Simulation summary

When Li2SiS3 (Cmc21) (at 2 GPa) is calculated with r2SCAN meta-GGA, the longest center-to-vertex distance in the Li coordination polyhedron is 2.458 Å and the volume strain ε_V is -4.472 %.
We ran r2SCAN meta-GGA on Li3Cl2At (Imm2) (+1.2% biaxial strain in the (001) plane) and found that its longest center-to-vertex distance in the Li coordination polyhedron is 2.422 Å and its (001) out-of-plane strain is -2.079 %.